DFT results

| Compound | Space group | System | Method | Remark | Result |
|---|---|---|---|---|---|
| monoclinic MgCu2SiSe3Te | Cm | (010) slab, 4.1 Å film | optPBE-vdW | - | calculated direct band gap 1.670 eV |
| Cd2GeAs4 | Pnma | Al substituting for As (3-fold site), 1 in 16 | PBEsol+U | - | calculated occupied-unoccupied gap 0.052 eV |
| BaSr2Mn2Si4O14 | C2 | neutral Mn vacancy (4-fold site), 46-atom cell | mBEEF | - | cell spin magnetic moment 8.999 μ_B; largest local spin magnetic moment μ_spin 3.706 μ_B |
| Pt | - | (110) slab, 9.7 Å film | r2SCAN meta-GGA | - | mean nearest-neighbour (NN) spacing 2.678 angstrom; slab thickness between the outermost nuclei 8.037 angstrom; minimum nearest-neighbour distance 2.663 angstrom |
| orthorhombic Y6CoCu5 | Immm | (001) slab, 21.6 Å film | HSE12 | doubtful: it includes the strain energy of another functional's geometry | surface energy 1.1 J m⁻² |
| cubic ScPt4Au | F-43m | - | r2SCAN meta-GGA | - | electronic density of states near the Fermi level (within about 0.4 eV) 0.543 states/eV per atom; Voigt–Reuss–Hill shear modulus 76.01 GPa; VRH-averaged elastic modulus E 202.7 GPa; elastic constant C11 280.0 GPa; elastic constant C12 164.3 GPa; elastic constant C44 91.23 GPa |
| trigonal CaAg2S2 | P-3m1 | (11-20) slab, 10.3 Å film | LDA+SOC | - | ionization potential (IP) 4.9 eV |
| trigonal Sc3CuZn3Si2 | P31m | point defect In_Si, 1 in 6 | r2SCAN meta-GGA | - | ΔE_sub 1.2 eV |